Calculated properties

At the r²SCAN+rVV10 level, the (10-14) surface of InGeTe2 (R-3m) shows a specific surface energy of 0.37 J m-2. According to r2SCAN, Ba2BiAlS5 (Pnma) has a K_0 of 33 GPa. Measurements on Bi12GeO20 (I23) find a density of 9.222 g/cm³ (theoretical (X-ray) density). At the HSE06 level, Bi12GeO20 (I-4, no. 82) shows a theoretical minimum vertical gap between the valence and conduction bands of 3.55 eV, a density of 8.80 g/cm3 and an energy relative to competing phases of 30 meV per atom. At the r2SCAN level, Hf4ZrAl3C7 (P63/mmc) shows a ρ_0λ of 45.0 10⁻¹⁶ Ω m², a resistivity × electron MFP, best axis of 30.1 10⁻¹⁶ Ω m² and a transport spin polarisation P_t (negative for minority spin) of 0.00 %. At the HSE06 level, beta-Cd3TeO6 shows a ΔE_f of -1.15 eV atom⁻¹. According to r²SCAN+rVV10, Sn2CuIrRhZr2Li (R3m, no. 160) has a ΔE_f of -0.70 eV atom⁻¹. At the r2SCAN level, the iron cobalt silicide FeCoSi2 (P2_1, no. 4) shows a ΔE_f of -0.40 eV atom⁻¹. At the PBEsol level, the scandium niobium tin carbide Sc2Nb2SnC3 (P6_3/mmc, no. 194) shows a K_0 of 165 GPa. According to r2SCAN, NiCu5Be2 (P4/mmm) has a density of 7.95 g/cm3, an energy relative to competing phases of 6 meV per atom, a cohesive energy of 4.10 eV atom⁻¹ and a DOS at E_F of 0.31 per eV per atom. According to PBEsol, Hf2NH (P-3m1, no. 164) has a theoretical energy band gap of 0.00 eV. At the HSE06, on the structure from r²SCAN+U, of the electrons alone, at long wavelengths level, the strontium vanadium oxide SrV10O15 (Cmce, no. 64) shows a birefringence magnitude of 0.774 and a RI of 2.649. According to r2SCAN, CH3NH3Na2InSi(BF4)2F6 (P1, no. 1) has a ΔE_f of -2.31 eV atom⁻¹. According to r2SCAN, CaCu4P2 (Cmmm) has a mean atomic volume of 14.3 Å³ per atom. At the r2SCAN level, the (0001) surface of Ta5N6 (P63/mcm) shows a work function of 3.80 eV. At the r²SCAN+rVV10 level, AuHgCd (P3m1) shows a net magnetic moment μ of 0.00 Bohr magnetons per atom. According to r2SCAN, Bi4Y2O8Te (P4/mmm, no. 123) has a density of 7.25 g/cm3, an energy relative to competing phases of -4 meV per atom and a cohesive energy of 4.89 eV atom⁻¹. At the r2SCAN level, the zirconium platinum germanide ZrPtGe (P6_3mc, no. 186) shows a net magnetic moment μ of 0.00 Bohr magnetons per atom. According to r²SCAN+rVV10, for the best-conducting or the mean polarisation, the barium nitride Ba2N (I4/mcm, no. 140) has a photon energy for an interband contribution of 1 to the imaginary permittivity (light polarized along the best-conducting direction or polarization-averaged) of 1.03 eV and a lowest plasmon excitation energy (polarization-averaged or polarized along the best-conducting direction) of 0.76 eV. According to r2SCAN, Be4Ba3Si4B4O21 (Pc, no. 7) has a ΔE_f of -3.03 eV atom⁻¹. At the r²SCAN+rVV10 level, the Cs-Ag compound CsAg (Fm-3m, no. 225) shows a density of 3.87 g/cm3, an energy relative to competing phases of 238 meV per atom and a cohesive energy of 1.74 eV atom⁻¹. According to r2SCAN, chalcopyrite GaCuS2 has a net magnetic moment μ of 0.00 Bohr magnetons per atom. According to LDA, the Sr-Cu-Ga compound SrCuGa3 (I4mm, no. 107) has a theoretical energy band gap of 0.00 eV. At the r2SCAN level, chalcopyrite SnBeP2 (213) (remark: may be polar) shows a specific surface energy of 1.09 J m-2. At the G0W0 from r²SCAN level, Ba2SiO4 (P2_13, no. 198) (start: r²SCAN) shows a lowest direct r2SCAN+G0W0 bandgap of 6.50 eV and a difference between the direct and fundamental band gaps (G0W0 from r2SCAN) of 0.03 eV.